First-principles data

Within GGA-PBEsol, an indium substitutional on silicon (site 1 of 2) in PdPtSi₂ (space group P2₁/m, #11) (-3% biaxial strain in the (010) plane (indexed on the ordered cell), 1 in 16) is found to have a near-Fermi-level density of states (DOS, window half-width ≈ 0.4 eV) of 0.219 states/eV per atom.
Within PBE+D3(BJ), CdZnTe2 (space group P3m1) is found to have a theoretical E_gap of 0.81 eV.
the Sn₂CdBeP₄ (1 0 0) surface (space group I4̄, #82) (5.7 Å thick) was studied in PBE+D3, where its electron affinity χ equals 3.47 eV.
Within r²SCAN, a manganese substitutional on cobalt (site 2 of 3) in Co₃Li₄OF₈ (space group Cm, #8) (1 out of 9) (remark: doubtful) is found to have a highest spin magnetic moment among all atomic sites of 3.301 μB.
the Cr₂C (101̄0) surface (space group P3̄m1, #164) (12.1 Å thick) was studied in GGA-PBE (remark: doubtful: it includes the strain energy of another functional's geometry), where its surface energy σ equals 2.91 J/m^2.
Ag₂Na₃Cl₅ (space group Immm, #71) was studied in GGA-PBEsol, where its lowest zone-centre optic mode frequency (negative when imaginary) equals 36.70 cm^-1.
Within r²SCAN, MgZnSi2As4 (space group I-4) (remark: doubtful: it includes the strain energy of another functional's geometry) is found to have a ΔE_f of -0.34 eV atom⁻¹.
Within GGA-PBE, the TiO₂-II (0 1 0) surface (8.2 Å thick) is found to have a valence band maximum below the vacuum level of 7.11 eV. When TiO2 (phase not stated) is measured, the ionisation energy is 7.3 eV.
A neutral native yttrium interstitial in alpha-Y (36-atom cell, μ_i = μ_i(pure element)) was studied in DFT-LDA (remark: doubtful: it includes the strain energy of another functional's geometry), where its defect formation enthalpy ΔH_f equals 1.43 eV.
Within AM05, Ni₇Pt (space group C2/m, #12) is found to have a near-Fermi-level density of states (DOS, window half-width ≈ 0.4 eV) of 1.526 states/eV per atom, a spin polarization P close to the Fermi level of -59.79 % and a highest spin magnetic moment among all atomic sites of 0.696 μB.
Within DFT-LDA, Ga substituting for Sn in SnGe2SiO8 (space group C2/m) (1 in 4) is found to have a theoretical widest gap in the density of states around E_F of 1.910 eV and a theoretical HOMO-LUMO gap of 0.000 eV.
Within GGA-PBE, the ZrHf₂C₃ (0 0 1) surface (space group Immm, #71) (4.9 Å thick) is found to have an E_vac − E_F of 3.60 eV.
Within PET-OMat-S (machine-learned potential), ordered Na₀.₂₅Li₀.₇₅Cl (space group Pm3̄m, #221) is found to have a volume of 18.8 A^3/atom.
Within LAK, a neutral missing nitrogen atom (site 1 of 6) in AlIn₅N₆ (space group P3m1, #156) (36-atom cell, μ_i = μ_i(pure element)) (remark: doubtful: it includes the strain energy of another functional's geometry) is found to have a defect formation enthalpy ΔH_f of 2.10 eV.
Within PBE+D3(BJ), the Al₃PAs₂ (112̄0) surface (space group P3m1, #156) (4.0 Å thick) is found to have a valence band maximum below the vacuum level of 5.77 eV.
Within GGA-PBEsol, the (11-20) surface of CoPd (space group R-3m) (5.3 Å film) is found to have a near-Fermi-level density of states (DOS, window half-width ≈ 0.2 eV) of 1.235 states/eV per atom, a spin polarization P close to the Fermi level of -77.55 % and a highest spin magnetic moment among all atomic sites of 2.005 μB.